Pd2Si5GeP4 (P1), -3% uniaxial strain along [010] by HSE06 → volume 17.0 Å³/atom